[PBE] triclinic Mn4Al11, +2.4% biaxial strain parallel to (100): net moment = 0.07 μB/atom
[PBEsol] Ba2ZrRuO6 (space group Fm-3m), on the lattice of Ba2TiRuO6: net moment = 0.20 μB/atom